DFT results

1. hexagonal Sc₂CSe in P6₃/mmc, #194: r²SCAN heat of formation -1.39 eV per atom